{"compound": "NiAs-type PtSn", "space_group": "P63/mmc", "system": "-3% uniaxial strain along [11-20], other dimensions held", "method": "DFT-PBEsol", "mean NN distance [Å]": 2.712, "minimum first-shell distance around Sn [Å]": 2.712, "largest Sn–ligand distance in the first coordination shell [Å]": 2.713}
{"compound": "ZrGeO4", "space_group": "Pmn21", "system": "+1.5% biaxial strain in the (100) plane", "method": "rigid-ion Morse (force field)", "E_strained − E_unstrained [meV atom⁻¹]": 7.250, "half-trace of the in-plane stress tensor (compression negative) [GPa]": 6.830}